First-principles data

We ran r²SCAN+rVV10 on orthorhombic CsNaBiSb (P2_12_12_1) and found that its enthalpy of formation is -0.47 eV atom⁻¹.
When NbFeCo (Cmcm) is calculated with r2SCAN meta-GGA, the enthalpy of formation is -0.06 eV atom⁻¹.